Relaxed structures from a DFT study of interstitial O near the interface of amorphous HfO2 on amorphous InGaZn4O7

They can include metastable forms and reference structures, such as a clean host or a free molecule. Learned potentials proposed many of the starting structures, and made any amorphous part.

A periodic cell (Ga22Hf80In22O315Zn88, charge -2), relaxed in HSE06:
527
Lattice="11 11 0 -11 11 0 0 0 26.5684" pbc="T T T"
O 4.418 8.626 0.011
O -6.532 8.576 0.1
O 3.016 6.479 0.537
O -0.032 7.117 0.559
O 2.96 17.53 0.618
O -0.03 18.101 0.593
In 1.421 2.61 0.822
In 1.467 13.601 0.824
O -4.181 9.011 0.885
O -1.267 9.519 0.918
Zn -10.851 10.857 1.031
Zn -3.657 7.136 1.087
O 6.609 9.111 1.139
Zn 0.153 10.826 1.067
O -1.249 20.563 1.061
Zn 7.254 7.277 1.218
O -4.837 5.585 1.308
Zn -8.102 8.426 1.324
Zn 2.869 8.406 1.254
O -4.803 16.616 1.294
O 1.327 4.575 1.423
O -9.112 10.006 1.366
O 1.881 10.011 1.418
Zn -5.085 12.819 1.396
Zn 5.888 12.875 1.444
In -2.998 10.569 1.522
O -5.83 11.005 1.496
O 5.104 11.109 1.496
O 1.356 15.548 1.481
In 7.992 10.548 1.615
Zn 4.411 6.07 1.895
Zn 4.402 17.052 1.931
O -0.151 1.668 2.021
O -0.138 12.644 2.003
Zn -7.685 11.125 2.095
Zn 3.287 11.149 2.118
Zn -0.822 7.924 2.183
Zn -0.83 18.972 2.22
O -3.178 12.477 2.272
O 7.783 12.495 2.297
Zn -5.432 9.219 2.438
O -8.395 12.921 2.437
O 2.594 12.934 2.482
O -5.603 14.268 2.566
O 5.375 14.299 2.64
O -2.128 4.166 2.708
Zn -4.103 4.432 2.715
Zn 5.421 9.359 2.659
O -2.114 15.165 2.701
Zn -4.097 15.423 2.688
Ga -1.723 2.404 2.77
O -2.575 7.268 2.787
O -6.733 7.878 2.803
O 4.195 7.877 2.78
Ga -1.701 13.405 2.757
O -2.581 18.303 2.841
Zn 1.471 5.23 3.183
Zn 1.463 16.247 3.228
O 3.46 5.493 3.594
O -3.94 10.004 3.555
O 3.446 16.521 3.633
Zn 0.978 1.894 3.703
O 0.107 6.538 3.682
O 7.055 10.064 3.683
Zn 0.969 12.906 3.717
In -7.278 14.257 3.695
In 3.7 14.282 3.747
O 0.096 17.542 3.706
O -0.729 9.199 3.936
O -7.04 10.619 3.971
O 4.014 10.579 3.986
O -0.731 20.195 4.012
In -1.976 5.737 4.139
In -1.986 16.742 4.147
O 1.715 3.586 4.408
Zn -2.799 8.685 4.381
Zn -5.24 11.252 4.371
Zn 5.786 11.345 4.445
O 1.706 14.592 4.448
O -1.067 1.907 4.504
Ga 3.68 7.17 4.464
Zn 8.197 8.712 4.457
O -1.044 12.906 4.492
Ga 3.714 18.198 4.48
O -3.938 4.924 4.646
O 2.198 8.379 4.637
O -3.948 15.918 4.617
O 2.208 19.373 4.641
Zn -0.877 10.969 4.719
Zn 10.116 10.979 4.743
Ga 0.405 7.977 4.797
Ga 0.414 18.967 4.831
O -6.02 13.119 5.029
O -9.719 11.362 5.092
O 1.298 11.354 5.097
O 4.962 13.127 5.074
Ga -8.263 10.089 5.167
Ga 2.751 10.077 5.171
Zn -4.677 14.409 5.495
Zn 6.319 14.42 5.512
O -2.743 7.235 5.672
O -5.953 7.454 5.693
O 5.034 7.464 5.655
O -2.769 18.221 5.708
Zn 0.993 4.681 5.913
O -1.005 4.976 5.868
Zn 0.973 15.682 5.949
O -1.02 15.969 5.877
Zn -1.473 3.079 6.098
Zn -4.497 6.193 6.105
O -2.09 10.489 6.138
Zn -1.471 14.07 6.099
Zn -4.52 17.19 6.073
O 8.903 10.488 6.169
O 2.252 6.044 6.42
O -4.987 10.898 6.359
O 5.996 10.911 6.425
O 2.227 17.028 6.474
O 0.037 7.957 6.587
O 0.034 18.937 6.617
Ga 1.183 1.37 6.662
Ga 1.176 12.364 6.667
O -3.261 13.46 6.739
Zn -5.657 9.042 6.781
Zn 5.341 9.032 6.776
Zn -6.352 12.324 6.76
Zn 4.641 12.339 6.811
O 7.734 13.466 6.759
O 0.415 2.992 6.923
O 3.345 9.634 6.88
O -7.645 9.657 6.871
O 0.406 13.984 6.946
O -5.646 15.574 6.904
O 5.335 15.558 6.923
Ga -3.334 11.551 6.955
Ga 7.666 11.557 6.98
In -1.564 6.593 7.325
In -1.577 17.579 7.347
Zn -0.846 9.589 7.375
O -8.16 12.215 7.442
Zn -0.844 20.581 7.384
Zn 3.672 5.294 7.5
O 2.827 12.204 7.458
Zn 3.666 16.291 7.529
O 0.181 0.258 7.737
Zn 1.874 7.556 7.655
O 0.159 11.271 7.743
Zn 1.851 18.525 7.701
O -3.387 5.562 7.999
O -3.37 16.537 8.038
O -4.675 8.371 8.37
O 6.321 8.363 8.373
In -4.426 14.685 8.433
In 6.564 14.692 8.444
Ga -8.345 10.468 8.471
Ga 2.652 10.468 8.479
O -5.748 13.044 8.488
O 5.237 13.052 8.533
Zn 0.638 3.905 8.715
O -0.32 5.601 8.72
Zn 0.635 14.906 8.74
O -0.326 16.599 8.748
O -1.619 8.412 8.764
O -3.311 11.282 8.759
O 7.694 11.284 8.781
O -1.625 19.405 8.772
O 2.599 4.144 8.928
O 3.494 6.897 8.889
O 1.478 9.067 8.854
O 3.499 17.888 8.913
O 1.489 20.058 8.864
O 2.592 15.144 8.969
Zn -7.678 13.357 9.21
Zn 3.307 13.357 9.246
Ga 0.258 0.919 9.462
Zn -6.382 8.366 9.499
Zn 4.62 8.364 9.496
Ga 0.25 11.931 9.467
In -4.273 6.486 9.627
O -6.808 10.264 9.606
O 4.184 10.262 9.613
Zn -5.27 11.568 9.634
Zn 5.724 11.554 9.639
In -4.27 17.469 9.647
O -0.314 2.59 9.792
In -3.308 9.364 9.815
In 7.684 9.352 9.82
O -0.309 13.598 9.829
O -8.949 11.755 9.853
O 2.042 11.757 9.866
O -5.644 15.896 10.043
O 5.365 15.908 10.062
In -0.061 8.963 10.31
In -0.065 19.945 10.304
O -0.887 10.89 10.405
O 10.126 10.87 10.395
Zn 8.24 12.365 10.444
O -3.628 14.129 10.411
O 7.362 14.136 10.406
In 3.313 5.507 10.464
Ga -0.727 5.944 10.453
Zn -2.742 12.36 10.456
In 3.319 16.504 10.5
Ga -0.742 16.927 10.484
O -2.57 6.138 10.869
O -4.935 8.009 10.875
O 6.055 7.995 10.881
O -2.581 17.119 10.91
O -6.902 13.077 11.029
O 0.515 7.139 11.066
O -4.1 10.995 11.1
O 6.89 10.989 11.107
O 4.078 13.089 11.065
O 0.501 18.132 11.08
Zn -5.42 14.348 11.372
Zn 5.57 14.351 11.388
O -2.065 8.885 11.492
In -7.667 10.969 11.542
O -2.085 19.865 11.497
Zn -2.576 4.287 11.616
In 3.318 10.975 11.553
O -0.579 4.563 11.682
Zn -2.585 15.267 11.663
O -0.584 15.555 11.721
Zn -0.248 2.636 11.752
Zn -0.247 13.624 11.795
O -9.404 9.789 11.925
O 1.582 9.8 11.937
O 2.295 4.597 12.061
O 3.71 6.91 12.072
O 2.306 15.608 12.118
O 3.71 17.938 12.062
Zn 2.055 7.955 12.182
Zn 9.404 10.62 12.242
Zn 2.042 18.94 12.18
Zn -1.577 10.622 12.276
O -1.928 12.597 12.324
O 9.071 12.601 12.285
Zn -8.247 13.664 12.369
Zn 2.739 13.665 12.414
Zn -2.685 7.402 12.547
Ga 5.157 7.941 12.612
Ga -5.84 7.954 12.604
O -6.27 9.746 12.595
O 4.699 9.727 12.585
Zn -2.703 18.392 12.582
O 1.025 1.8 12.896
Zn -4.609 10.783 12.961
Zn 6.345 10.788 12.953
O 1.019 12.829 12.973
Zn 0.55 5.456 13.061
Zn 0.542 16.432 13.097
O -5.857 15.008 13.165
O 5.135 15.019 13.189
O -4.437 7.036 13.411
O 6.539 7.011 13.44
O -7.289 11.925 13.449
O -2.835 4.099 13.526
O 3.726 11.922 13.468
Zn 3.47 5.093 13.613
O -2.832 15.087 13.578
Zn -9.96 10.818 13.667
Zn 1.047 10.855 13.718
Zn 3.462 16.071 13.692
O 1.4 7.11 13.779
O -4.465 12.614 13.795
O 6.529 12.624 13.786
O 1.388 18.095 13.786
O -1.432 6.652 13.859
O -0.79 9.96 13.902
Ga -2.735 13.261 13.909
Ga 8.257 13.277 13.858
O -1.463 17.636 13.917
O -0.809 20.94 13.86
Zn -4.511 5.097 13.964
Zn -4.526 16.066 14.018
O -3.786 9.596 14.291
O 7.158 9.588 14.271
O 2.934 3.18 14.356
Zn -0.245 8.107 14.362
O 2.946 14.175 14.403
Zn -0.262 19.094 14.356
O -0.09 4.226 14.57
Zn 4.063 10.249 14.622
Zn -6.92 10.251 14.611
O -0.093 15.245 14.633
O -6.47 8.177 14.701
O 4.518 8.192 14.714
Hf -6.208 13.227 14.673
Hf 4.798 13.231 14.701
Hf 1.102 2.637 14.907
O -8.803 9.687 14.867
O 2.183 9.696 14.9
Hf 1.124 13.683 15.01
O -1.694 12.516 15.222
O 9.307 12.511 15.155
Hf -1.719 5.235 15.313
O 3.102 5.736 15.416
Hf -2.22 10.315 15.431
Hf 8.728 10.326 15.356
Hf -1.742 16.215 15.376
Hf 2.586 18.693 15.423
Hf 2.58 7.691 15.453
Hf -4.448 7.85 15.518
O -10.036 11.799 15.529
O 3.093 16.741 15.494
O -3.715 5.889 15.587
Hf 6.494 7.835 15.551
O 0.991 11.838 15.58
O -3.739 16.891 15.637
O -6.225 11.671 16.008
O 4.755 11.684 16.027
O -5.923 14.755 16.018
O -2.504 8.336 16.134
O 5.088 14.75 16.07
O -2.554 19.355 16.115
O -2.818 3.734 16.185
O 0.657 7.891 16.163
O -2.877 14.731 16.228
O 0.651 18.937 16.166
O 7.523 11.464 16.529
O -3.455 11.438 16.584
O -0.762 20.978 16.582
O 1.775 3.241 16.702
O -0.701 9.968 16.664
Hf -9.702 10.236 16.827
O 1.823 14.337 16.794
Hf 1.344 10.284 16.893
O -5.574 6.561 16.991
O 5.407 6.605 17.034
O -5.115 9.101 16.978
O 5.862 9.113 17.018
Hf 3.329 4.566 17.08
O -1.186 5.997 17.068
O -1.2 17.028 17.138
O -8.079 8.746 17.177
O 2.933 8.78 17.186
Hf 8.721 13.06 17.213
Hf 3.411 15.624 17.2
Hf -2.293 13.078 17.291
Hf -4.372 4.721 17.367
Hf -4.411 15.726 17.421
Hf -0.847 7.988 17.513
Hf -0.934 19.042 17.456
Hf -5.152 11.069 17.67
Hf 5.845 11.067 17.672
O -0.787 14.487 17.934
O -0.767 3.488 18.022
O -9.071 11.66 18.025
O 1.926 11.75 18.066
O 2.934 6.207 18.231
Hf -6.481 7.908 18.159
Hf 4.483 7.933 18.22
O -0.876 0.995 18.27
O -0.838 12.033 18.326
O 7.271 13.875 18.326
O -3.756 13.918 18.401
O -6.155 15.265 18.442
O 3.053 17.255 18.384
Hf 0.877 2.257 18.452
Hf 0.899 13.365 18.525
O 4.961 15.296 18.528
O 0.468 9.31 18.643
O 0.296 20.392 18.605
O -3.274 5.83 18.715
O -3.317 16.812 18.804
O -2.194 8.711 18.942
O -2.257 19.603 18.949
O 2.29 3.761 18.999
O -6.229 9.827 18.967
O 4.722 9.898 18.981
O 7.489 11.287 18.995
O -3.477 11.386 19.049
O -5.99 12.412 19.121
O 2.456 14.79 19.12
Hf -1.413 5.098 19.154
O 0.175 6.746 19.201
O 5.116 12.503 19.208
Hf -1.378 16.106 19.198
O 0.357 17.861 19.316
Hf 9.331 10.57 19.569
Hf -1.65 10.674 19.635
O -5.326 7.408 19.815
O 5.634 7.427 19.867
Hf 1.825 5.632 19.973
Hf -6.855 14.14 19.978
Hf 4.231 14.23 20.099
Hf 1.849 16.642 20.116
Hf -3.292 7.701 20.292
Hf 7.242 12.99 20.318
O 0.188 15.401 20.34
Hf 1.032 19.736 20.331
O -2.311 3.622 20.371
Hf 1.122 8.814 20.41
Hf -3.749 13.037 20.431
O -2.254 14.659 20.406
Hf -3.306 18.563 20.35
O 0.64 1.977 20.468
O 2.777 7.527 20.53
Hf -6.657 10.915 20.545
O 0.736 12.901 20.496
O -8.619 10.278 20.587
O 2.453 10.297 20.648
Hf 4.413 11.015 20.579
O -0.022 4.66 20.709
O 9 12.103 20.832
O 2.694 18.565 20.803
O -2.003 6.392 20.935
O -1.936 12.217 20.915
O -1.835 17.386 20.921
O 3.301 4.701 21.029
O -5.166 14.471 20.989
O -0.149 21.319 21.01
O -0.1 10.345 21.057
O 5.943 14.407 21.112
O -7.656 12.615 21.159
O 3.382 12.681 21.228
O 3.566 15.931 21.224
O 8.302 9.448 21.292
O -2.631 9.555 21.302
O -4.856 11.48 21.385
O 6.222 11.534 21.439
Hf -0.779 13.861 21.521
Hf -0.96 2.721 21.554
Hf -6.242 7.338 21.655
Hf 4.64 7.466 21.693
Hf -9.409 11.73 21.835
O -6.292 9.399 21.902
O 4.791 9.52 21.887
Hf 1.618 11.713 21.896
O 0.001 18.996 22.036
O -4.253 8.005 22.139
O -0.021 7.98 22.056
O 6.653 7.835 22.234
O 1.451 5.98 22.285
O 1.354 16.842 22.286
Hf -0.736 5.876 22.435
O 4.947 5.71 22.608
O -5.11 5.873 22.578
O -3.469 13.478 22.631
Hf -4.393 10.044 22.707
Hf 6.684 9.968 22.657
O 7.895 13.528 22.662
O -0.157 1.135 22.933
O 1.726 3.166 22.907
Hf -1.082 9.917 22.88
O 1.528 14.175 22.896
Hf -4.62 15.14 22.905
O -3.274 16.618 22.925
Hf -1.108 17.143 22.895
Hf -0.966 20.848 22.883
Hf 2.993 4.623 23.023
O -9.554 9.793 23.021
O -0.165 12.143 22.952
Hf 6.539 15.035 22.985
O 1.53 9.754 23.068
O -0.903 15.13 23.106
Hf 2.82 15.591 23.128
O -0.658 3.935 23.172
O 3.65 18.112 23.321
Hf 1.674 18.703 23.272
O 3.547 7.765 23.402
O -2.643 5.485 23.473
Hf 1.519 7.711 23.494
O 8.354 10.808 23.569
O -2.721 10.918 23.553
O -6.453 14.361 23.612
O 4.582 14.479 23.589
O -1.971 19.114 23.619
O -2.128 8.298 23.791
O -8.627 11.954 23.807
O 2.38 11.983 23.821
Hf -3.823 7.075 24.064
O -5.285 11.551 24.224
O 5.784 11.667 24.277
Hf -3.747 18.126 24.295
Hf 0.57 2.481 24.466
O -0.04 6.707 24.497
O -4.928 8.87 24.476
O 6.145 8.957 24.474
Hf 0.528 13.377 24.535
O 0.293 17.832 24.491
Hf 7.814 12.458 24.624
Hf -3.334 12.573 24.569
O 2.51 5.776 24.694
O -0.257 9.732 24.802
Zn -1.832 4.135 24.866
Hf -6.972 12.869 24.884
Hf 4.117 12.884 24.866
O -3.856 14.638 24.882
O 2.595 16.559 24.901
O -1.947 17.032 24.917
O -0.244 20.668 24.873
Hf -9.18 10.419 25.028
O 7.191 14.535 24.955
Zn -1.845 15.124 25.036
O -1.423 2.132 25.1
Hf 1.858 10.416 25.059
O -1.506 13.152 25.064
O 2.341 19.448 25.093
O -5.32 6.104 25.206
O 5.676 6.138 25.212
Hf 3.974 7.201 25.332
Hf -7.028 7.128 25.412
O 2.03 8.382 25.384
O 2.41 2.949 25.583
O 2.429 13.856 25.564
O 0.052 4.134 25.716
Hf -1.125 8.115 25.654
O 3.702 11.016 25.743
Hf -1.099 18.99 25.659
O -7.329 11.009 25.781
O 0.139 15.024 25.77
O -2.788 7.034 25.914
Hf -5.423 10.182 26.019
O 0.839 0.934 26.062
Hf 5.61 10.209 26.072
O 0.814 11.887 26.063
O -3.002 18.845 26.086
Zn -5.059 15.419 26.243
Zn 5.945 15.42 26.236
Hf 1.146 5.717 26.309
O -3.734 11.439 26.283
O 7.353 11.376 26.318
O -5.864 13.63 26.36
O 5.093 13.672 26.404
Hf 1.152 16.664 26.363
